crystal	symmetry	method	remark	mixing energy relative to SrPbCl4 and SrPbBr4 in the P4/mmm structure [meV/atom]
SrPbBr2Cl2	P-4m2	HSE06 hybrid DFT	doubtful: it includes the strain energy of another functional's geometry	8.948